Calculated properties

r²SCAN run on YZr5N4 (C2/m), dilute solid solution of arsenic finished: enthalpy of solution of As = -0.38 eV, heat of solution of arsenic at its solubility limit = 3.01 eV, ΔV per As atom = 15.7 Å³
r²SCAN run on Co2N (Pnnm), dilute As solute finished: enthalpy of solution of As = 1.90 eV, heat of solution of arsenic at its solubility limit = 2.31 eV, ΔV per As atom = 15.5 Å³
r²SCAN run on tetragonal WSi2 (I4/mmm), dilute solid solution of arsenic finished: enthalpy of solution of As = 0.84 eV, heat of solution of arsenic at its solubility limit = 0.96 eV, ΔV per As atom = 2.9 Å³
r²SCAN run on Co25Ru4 (I-43m), dilute solid solution of arsenic finished: enthalpy of solution of As = 0.32 eV, heat of solution of arsenic at its solubility limit = 0.99 eV, ΔV per As atom = 2.9 Å³
r²SCAN run on ZrTi4N (C2/c), dilute solid solution of arsenic finished: enthalpy of solution of As = -1.68 eV, heat of solution of arsenic at its solubility limit = 1.57 eV, ΔV per As atom = -9.7 Å³
r²SCAN run on Hf3N (R-3c), dilute As solute finished: enthalpy of solution of As = -0.45 eV, heat of solution of arsenic at its solubility limit = 2.27 eV, ΔV per As atom = 18.7 Å³
r²SCAN run on Fe3Co7 (C2/m), dilute As solute finished: enthalpy of solution of As = 0.15 eV, heat of solution of arsenic at its solubility limit = 0.57 eV, ΔV per As atom = 2.8 Å³
r²SCAN run on V5Co (Cmmm), dilute solid solution of arsenic finished: enthalpy of solution of As = -1.46 eV, heat of solution of arsenic at its solubility limit = 0.65 eV, ΔV per As atom = 4.7 Å³